Calculations on Nd2Mo2O7 (I41/a, tetragonal) with r2SCAN+U yield an atomic volume of 13 Å³/atom.

With r2SCAN+rVV10 shifted to the HSE06 gap, we obtain for CsGeNbS5 (P-1, triclinic) a refractive index n (λ → ∞) of 2.66, an ε∞ of 7.09, a refractive index at 589 nm of 2.89, a long-wavelength birefringence of 0.704, a double refraction for 589 nm light of 0.690 and an absorption threshold for vertical transitions at α = 1 μm⁻¹ of 1.64 eV.